Computed values

With DFT-PBEsol, we obtain for a sheet of Hf3Zr2S10 (+1.5% uniaxial strain along a shortest lattice vector) a hole mass (harmonic mean over directions) of 0.241 m_e, an energy relative to the unstrained cell of 1.934 meV/atom and a uniaxial stress, positive in tension of 1.143 N/m.
Calculations on monoclinic lutetium aluminum niobium oxide (Lu$_4$AlNbO$_{10}$) (#9) (biaxial ε$_∥$ = -2.4%, (100) plane) with DFT-r2SCAN (remark: doubtful) yield a hole mass (harmonic mean over directions) of 3.782 m_e.
With DFT-PBE, we obtain for tetragonal Na$_6$O$_2$BrI (#123) (biaxial ε$_∥$ = +0.5%, (100) plane) a hole mass (harmonic mean over directions) of 1.381 m_e, an energy relative to the unstrained cell of 0.177 meV/atom and a mean in-plane stress, positive in tension of 0.315 GPa.
With r2SCAN+rVV10, we obtain for trigonal lead tin sulfide (PbSnS$_2$) (#156) a hole mass (harmonic mean over directions) of 0.259 m_e.
Calculations on rhombohedral magnesium zinc selenide (MgZnSe$_2$) (#166) (uniaxial strain ∥ [0001]: -1%) with DFT-PBE (remark: doubtful) yield a hole mass (harmonic mean over directions) of 0.552 m_e.
Calculations on orthorhombic SnGe$_3$O$_8$ (#71) with DFT-PBEsol yield a hole mass (harmonic mean over directions) of 1.315 m_e.
With DFT-PBEsol, we obtain for monoclinic GaAlO$_3$ (#12) (shear strain of +3.6% between the [001] and [010] directions) a hole mass (harmonic mean over directions) of 4.180 m_e, an energy relative to the unstrained cell of 2.259 meV/atom and a shear stress of 2.023 GPa.
With DFT-PBE, we obtain for cubic cesium thallium chloride (CsTlCl$_3$) (#225) (uniaxial strain ∥ [111]: +1%) a hole mass (harmonic mean over directions) of 0.650 m_e, an energy relative to the unstrained cell of 0.067 meV/atom and a uniaxial stress, positive in tension of 0.056 GPa.
Calculations on rhombohedral bismuth scandium aluminum oxide (BiSc$_2$AlO$_6$) (#146) (fixed BiFe$_2$AlO$_6$ cell) with DFT (LDA) yield a hole mass (harmonic mean over directions) of 3.579 m_e.
With DFT-PBE, we obtain for GeSi2N4 (P21/m) (+1.5% shear strain between [010] and [100]) a hole mass (harmonic mean over directions) of 1.162 m_e, an energy relative to the unstrained cell of 0.645 meV/atom and a shear stress of 1.223 GPa.
Calculations on monoclinic K$_6$Si$_2$O$_7$ (#14) (uniaxial strain ∥ [010]: +0.8%) with DFT-r2SCAN (remark: doubtful) yield a hole mass (harmonic mean over directions) of 7.672 m_e.
With DFT-PBE, we obtain for tetragonal SnSi$_3$Ge$_4$ (#115) (uniaxial strain ∥ [001]: +0.8%) (remark: doubtful: the gap is so narrow that the bands may be inverted) a hole mass (harmonic mean over directions) of 0.065 m_e.
Calculations on rhombohedral indium aluminum zinc oxide (InAlZnO$_4$) (#160) with DFT-PBE yield a hole mass (harmonic mean over directions) of 2.452 m_e.
With rev-vdW-DF2, we obtain for a 2D form of SnGeSb$_4$Te$_8$ (-1% uniaxial strain along the shortest lattice vector) a hole mass (harmonic mean over directions) of 0.405 m_e.
With rSCAN, we obtain for BaAlSiH (P3m1) (-0.5% biaxial strain in the (0001) plane) a hole mass (harmonic mean over directions) of 0.783 m_e.
With rVV10, we obtain for BN (Fmm2) a hole mass (harmonic mean over directions) of 0.946 m_e.
Calculations on tetragonal indium gallium aluminum arsenide (InGa$_2$AlAs$_4$) (#115) with DFT-PBEsol yield a hole mass (harmonic mean over directions) of 0.074 m_e.
Calculations on orthorhombic tungsten molybdenum sulfide (W$_3$MoS$_8$) (#44) (uniaxial strain ∥ [100]: -3%) with PBE+D3(BJ) yield a hole mass (harmonic mean over directions) of 0.703 m_e, an energy relative to the unstrained cell of 12.79 meV/atom and a uniaxial stress, positive in tension of -8.004 GPa.
Calculations on rhombohedral Ge$_5$Si$_3$ (#160) (uniaxial strain ∥ [0001]: +0.75%) with DFT (LDA) yield a hole mass (harmonic mean over directions) of 0.106 m_e, an energy relative to the unstrained cell of 0.604 meV/atom and a uniaxial stress, positive in tension of 1.176 GPa.
With PBE+D3(BJ), we obtain for monoclinic Sb$_2$AlP$_2$As (#8) (fixed Sb$_2$GaP$_2$As cell) (remark: doubtful: the gap is so narrow that the bands may be inverted) a hole mass (harmonic mean over directions) of 0.398 m_e.
Calculations on Cd2MgZnTe4 (Aem2) with DFT-PBE yield a hole mass (harmonic mean over directions) of 0.224 m_e and an energy relative to the I-4 order of 2.560 meV/atom.
Calculations on Al8P3As5 (R3m) (+2% biaxial strain in the (0001) plane, other dimensions held) with DFT-PBEsol yield a hole mass (harmonic mean over directions) of 0.303 m_e, an energy relative to the unstrained cell of 9.852 meV/atom and a mean in-plane stress, positive in tension of 3.503 GPa.
Calculations on tetragonal yttrium scandium gallium nitride (YSc$_2$GaN$_4$) (#99) with DFT-PBEsol yield a hole mass (harmonic mean over directions) of 0.353 m_e.
With DFT-PBEsol, we obtain for CdZnSi4O10 (Amm2) (remark: doubtful) a hole mass (harmonic mean over directions) of 4.974 m_e.